compound	symmetry	case	theory	result
Li3SrMnN3	R-3	-	r²SCAN	largest magnetic moment from the spin density integrated over an atomic sphere 1.70 Bohr magnetons
Sc2Ni2Zn	C2/c	-	r²SCAN	imaginary part of the interband dielectric function at 3 eV 13; imaginary part of the interband dielectric function at 5 eV 7.5
Zr3WMn8	P1	-	r²SCAN	heat of formation -0.04 eV atom⁻¹
MnPt5Sb	P4/mmm	-	r²SCAN	lightness (L*) 84; a* coordinate in CIELAB color space -1; CIELAB yellow-blue coordinate b* 1; CIE 1976 a,b chroma 1
CaBiO3	C2/c	-	r2SCAN shifted to the HSE06 gap	n (E ∥ b, λ = 589 nm) 2.75; refractive index at 589 nm in a direction 40° from the a axis 3.01; RI at 589 nm (20° from the c axis) 3.05
Ti5Ru4In	P4/mmm	-	r²SCAN	Ti 3d orbital occupancy per atom 2.8; Ti 3d-band center vs. EF (occupied states) -2.58 eV; Ru 4d orbital occupancy per atom 7.4; Ru 4d-band center vs. EF (occupied states) -3.17 eV; In 5s orbital occupancy per atom 1.1; In 5s-band center vs. EF (occupied states) -6.64 eV
Rb3CuBr5	Ibam	-	r2SCAN+rVV10	conduction-band effective mass along a 9.2 mₑ; electron m* (∥ c) 13 mₑ
Zn11GaSn	C2/m	-	r²SCAN	reflectivity for light of wavelength 450 nm 88 %; reflectivity for light of wavelength 550 nm 87 %; reflectivity for light of wavelength 633 nm 87 %; reflectivity for light of wavelength 650 nm 87 %
RbLiLa2Se4	Cmcm	-	r2SCAN+rVV10 shifted to the HSE06 gap	long-wavelength limit of the optical refractive index n∞ 2.32; electronic dielectric constant 5.38; n(589 nm) 2.49; long-wavelength refractive-index anisotropy 0.046; optical anisotropy Δn (589 nm) 0.062; direct optical absorption onset E_onset at 1 μm⁻¹ 2.87 eV
ZrTi2NiPd3As4	Pm	-	r²SCAN	worst-axis ρ0λ 275 ×10⁻¹⁶ Ω m²
BaSrAgSb	F-43m	-	HSE06	calculated Eg 0.38 eV
Ca2Mo3O8	P-1	-	r2SCAN+U	K/G 2.57; longitudinal wave velocity 6.33 km s⁻¹; shear-wave speed cs 3.20 km s⁻¹; average elastic wave velocity vm 3.59 km s⁻¹; Debye temperature TD 450 K; lower limit of lattice thermal conductivity 1.3 W/m-K
Sc2WMoC3	Cm	-	r²SCAN	average interband ε₂ between 800 and 2500 nm 34
Zr2Pd2P3	C2/m	-	r²SCAN	stiffness matrix element C46 -4.5 GPa
ScPd12In3	P4/mmm	-	r²SCAN	lightness (L*) 85; a* coordinate in CIELAB color space -5; CIELAB yellow-blue coordinate b* 6; CIE 1976 a,b chroma 8
Mg2Co3O8	P63mc	-	r2SCAN+U	conduction-band effective mass 2.80 mₑ
CsCrVCl6	P312	-	r2SCAN+U+rVV10 shifted to the HSE06 gap	no(589 nm) 2.79; real part of the refractive index for E ∥ c at 589 nm 1.75
SrBi2ScO6	R3	-	r²SCAN	K/G 3.64; longitudinal wave velocity 4.63 km s⁻¹; shear-wave speed cs 2.08 km s⁻¹; average elastic wave velocity vm 2.34 km s⁻¹; Debye temperature TD 282 K; lower limit of lattice thermal conductivity 0.80 W/m-K
Sr2LaCu3O7	Pmmm	-	r²SCAN	stiffness matrix element C44 57.3 GPa; stiffness matrix element C55 26.6 GPa; stiffness matrix element C66 75.9 GPa
SrCeP2	R-3m	-	r2SCAN+rVV10 shifted to the HSE06 gap	no(589 nm) 4.21; real part of the refractive index for E ∥ c at 589 nm 3.27
KZC (K2ZnCl4)	Pna2_1	-	r2SCAN+rVV10	average Bader charge of K 0.88 e; average Bader charge of Zn 1.15 e; average Bader charge of Cl -0.73 e
Cs2LiCuCl6	I4/mmm	-	HSE06	calculated smallest direct gap 1.51 eV; calculated band gap in the presence of spin-orbit coupling 1.38 eV
Cs2YGaI6	Fm-3m	-	r2SCAN+rVV10 shifted to the HSE06 gap	long-wavelength limit of the optical refractive index n∞ 2.06; electronic dielectric constant 4.23; n(589 nm) 2.17; Abbe coefficient 12; direct optical absorption onset E_onset at 1 μm⁻¹ 3.36 eV; calculated absorption edge offset above Eg 0.14 eV
TmNiIn	P-62m	-	r²SCAN	imaginary part of the interband dielectric function at 0.5 eV 36; imaginary part of the interband dielectric function at 0.75 eV 33; imaginary part of the interband dielectric function at 1 eV 35; imaginary part of the interband dielectric function at 1.25 eV 23; imaginary part of the interband dielectric function at 1.5 eV 19; imaginary part of the interband dielectric function at 2 eV 17
Ca3Pd3Zn2	Cmcm	-	r²SCAN	imaginary part of the interband dielectric function at 3 eV 7.0; imaginary part of the interband dielectric function at 5 eV 3.6
vanadium(IV) telluride (VTe2)	R3m	-	r2SCAN+rVV10	largest magnetic moment from the spin density integrated over an atomic sphere 1.23 Bohr magnetons
BaIn2Sn9	R-3m	-	r²SCAN	heat of formation 0.02 eV atom⁻¹
Mg2Al3MoS8	R-3m	-	r²SCAN	splitting between the top valence band and the next same-spin band 0.00 eV
CsNpBr4	Cmcm	237Np nuclear gamma resonance (NGR) spectrum	r²SCAN	Np IS vs. NpAl2 30 mm/s
Sc2TaAg	P4/mmm	-	r²SCAN	σ_abs/V for a small spherical nanoparticle in water at λ = 400–700 nm 19 μm²/μm³; σ_abs/V for a small spherical nanoparticle in water at λ = 700–1350 nm 4.7 μm²/μm³
TaPd3Au	C2/m	-	r²SCAN	unscreened Drude ħω_p 3.29 eV; minimum Drude plasma frequency over polarization directions 2.42 eV; lowest plasmon energy 10.02 eV; solar energy absorption of an opaque layer 43 %; luminous transmittance of a 10 nm thick film 16 %; width of the hyperbolic region 0.00 eV
La4GeAsS2	P2/m	-	r2SCAN+rVV10	bulk modulus B 73 GPa